Computed values

1. zinc oxide, aluminum-copper pair (Al_Zn–Cu_Zn), charge +1, spin 1/2, about Cs symmetry, nucleus: Al with 4 O at 1.77 to 1.79 Å, part of the defect, 3.28 Å from the atom with the most spin: HSE06 (remark: the isotropic part lacks core polarization) principal ²⁷Al hyperfine coupling of smallest magnitude -0.78 MHz, intermediate-magnitude principal component of A(²⁷Al) -0.84 MHz, largest-magnitude principal value of the ²⁷Al hyperfine tensor 0.86 MHz
2. bare (111)-oriented copper surface, P atom (bonded to 3 O and C) of intact adsorbed BuPO3H2, adsorption density 0.67 nm⁻²: RPBE ΔSCF on r2SCAN+rVV10 geometries (remark: not checked against measurements) core-level P 2p3/2 binding-energy shift (relative to P bonded to 3 O and C in gaseous BuPO3H2, after adding the adsorbate-free surface's work function) -0.67 eV
3. N_O in amorphous Ga-Zn oxide (Ga:Zn = 2:1), at the oxygen site bound to gallium at 1.80 and 1.84 Å and to zinc at 2.13 Å before defect formation: r²SCAN (remark: a learned potential made the glass; not checked against measurements, and a related check on crystals missed; one site in one model) energy of the oxygen vacancy filling reaction with half a molecule of N₂ (defect charge 0 unfilled and -1 filled, Fermi level at the conduction band minimum, negative if favoured) 0.18 eV, energy of the oxygen vacancy filling reaction with half a molecule of N₂ (defect charge +2 unfilled and -1 filled, Fermi level at the conduction band minimum, negative if favoured) -0.26 eV
4. oxygen-vacancy–sulfur complex near the interface of an amorphous HfO₂ film on amorphous In₂O₃, a-In₂O₃ side of interface 1, d = 2.4 Å: HISS (remark: one site in one model; the glass itself may hold the carrier; includes a wider rearrangement of the stack; its depth differs with its charge; the same calculation in HSE06 missed its lab check) (+4/0) charge transition level above the a-In₂O₃ VBM 2.63 eV
5. oxidation of the Ga–P bond in GaP (modeled as the cluster Ga(OH)₂(H₂O)-PH₂) by H₂O₂ together with H₃O⁺ in water, multi-step oxidation pathway, 3 extra explicit waters, 1 mol L⁻¹ pre-associated etchant: ωB97M-V/SMD//B3LYP-D4 (remark: this method missed its lab check; includes the metal's uptake of water; the metal may hold too few waters) Gibbs energy of the first transition state relative to the separated reactants, 3 H transfers, 25 °C 29.3 kJ mol⁻¹, first-intermediate Gibbs energy relative to separated reactants, bond unbroken and no new group apart from water on the metal at 25 °C -17.4 kJ mol⁻¹, free energy of the second transition state (Ga-O bond formation with 2 hydrogen transfers) with respect to the isolated reactants at 25 °C 21.0 kJ mol⁻¹, G(INT2) − G(separated reactants) at 25 °C (bond intact, new non-aqua ligand on the metal) -24.1 kJ mol⁻¹
6. Mo((CH3)3CN)2(N(CH3)2)2 adsorbed on Mo(321) precovered with 7.8 O per nm², simulation cell of 1.67 nm² in the surface plane: r2SCAN+rVV10//rev-vdW-DF2 (remark: the same calculation in rev-vdW-DF2 missed its lab check on clean surfaces; the layer rearranges into a higher form than its reference, and a lower one may exist; it may split as it lands) adsorption energy E_ads (negative = bound) -3.25 eV
7. non-crystalline In-Ga oxide of metal composition In:Ga = 1:2, O atom (bonded to 1 In and 2 Ga; 3.04 Å from the defect) at an O vacancy (charge 0; the missing O was bonded to 2 In and 2 Ga; nearest metals In at 1.8 Å, Ga at 2.1 Å, Ga at 2.1 Å, In at 2.6 Å and Ga at 3.3 Å): r²SCAN (remark: not checked against measurements; a learned potential made the glass; with the core hole its sign may differ) initial-state ΔBE(O 1s) vs. the O mean in the defect-free film 0.15 eV, O 1s binding energy shift in the initial-state approximation, relative to the same atom without the defect -0.09 eV
8. a-In–Ga–Zn–O with cation ratio In:Ga:Zn = 1:1:2, Zn atom (neighbours O at 1.94, 1.94 and 2.03 Å; H at 1.76 Å; nearest metal In at 3.08 Å; 1.76 Å from the defect) at an O vacancy holding two H (charge +2; as one H on metal and a hydroxyl; the missing O was bonded to 2 In and 2 Zn; nearest metals Zn at 1.9 Å, In at 2.2 Å, In at 2.5 Å, Zn at 2.6 Å and Ga at 3.3 Å): r²SCAN (remark: not checked against measurements; a learned potential made the glass; without the cell's charged background, about 0.2 eV higher per unit of positive charge; with the core hole its sign may differ) initial-state ΔBE(Zn 1s) vs. the Zn mean in the defect-free film 0.80 eV, Zn 1s binding energy shift in the initial-state approximation, relative to the same atom without the defect 0.68 eV
9. hexagonal ruthenium (space group P6₃/mmc), Si-Cl pair (Si on Ru's site and Cl off-centre on a vacant Ru site), periodic simulation cell of 96 sites: RPBE on rescaled r2SCAN geometries (remark: the same calculation in r2SCAN missed its lab check on indium's pairs in Cu and Ag; may include binding to the vacancy beside Cl; the interaction reaches far, so further shells and periodic images may matter) binding energy Eb in the most energetically favorable arrangement identified (positive values indicate attraction) 0.292 eV
10. amorphous InGaZnO₄ surface carrying 6.9 × 10¹⁴ OH/cm², band of the Ga-O stretch of OH bonded to Ga (the lower in wavenumber of 2 such; one mode per cell) at the reacting site before the step O-H* + SiMe3(NMe2) → O-SiMe3* + HNMe2, lateral cell size 1.2 nm²: r2SCAN+rVV10 (remark: such values missed their lab check in r2SCAN+rVV10; one small patch, and a learned potential made the glass) harm. freq. 627 1/cm
11. bare MgO(100), N atom (bonded to 2 C and Si, and to Mg of the surface; one of 2 alike) of intact adsorbed SiH2(NEt2)2, coverage 0.57 per nm²: HSE06 ΔSCF on r2SCAN+rVV10 geometries (remark: not checked against measurements) N 1s core-level shift (CLS) vs. N bonded to 2 C and Si in gas-phase BDEAS -0.88 eV
12. 3C-SiC (space group F-43m), Mg on C's site, neutral, Mg relaxed off the site, like an interstitial beside a vacancy, 1e20 defects/cm³: r2SCAN + T-matrix and Boltzmann transport (remark: this method missed its lab check; may not be converged in the phonon mesh) κ_lat(200 K) 268 W/(m·K), κ_lat(400 K) 147 W/(m·K), κ_lat(600 K) 106 W/(m·K)
13. (001) face of bare monoclinic ZrO₂, ordered monolayer of the phosphonic acid C10H6F17O3P (R-PO(OH)2 → RPO3H* + H*, R = 1H,1H,2H,2H-perfluorodecyl, H* on a surface anion), molecules packed at 1.86 per nm², 1 to a cell: BEEF-vdW on rev-vdW-DF2 geometries (remark: not checked against measurements; the surface may rebuild to a lower form; protons moved, so the layer isn't quite the equation's product; includes a rearrangement of the surface; the reference surface relaxed to a lower form) per-molecule reaction energy ΔEr (from the uncoated surface and gaseous reactant, ΔEr < 0 favorable) -3.91 eV
14. gas-phase dissociation In(NH2)(NHtBu)2⁻ → In(NHtBu)2 + NH2⁻: ωB97M-V//ωB97X-D3(BJ) (remark: not checked against measurements) D(0 K) 3.03 eV
15. gaseous Cr(CO)4(PMe3)⁺, quartet, cation of: tetracarbonyl(trimethylphosphine)chromium: ωB97X-D3(BJ) (remark: a ground state's spin is unsure) Hirshfeld partial charge on chromium 0.27 e, Hirshfeld charge q(CO) of each carbonyl ligand 0.08 e, Hirshfeld q(PMe3) 0.42 e, Hirshfeld spin density on Cr 2.56, Hirshfeld spin population on each CO ligand 0.09, spin population on PMe₃ (Hirshfeld) 0.08
16. tetragonal Ru₂Al₃ (space group I4/mmm), helium interstitial, lowest-energy site, relative to He gas: PBEsol on rescaled r2SCAN geometries (remark: not checked against measurements) solution energy without ZPE correction 4.06 eV, solution energy including r2SCAN zero-point energy 4.16 eV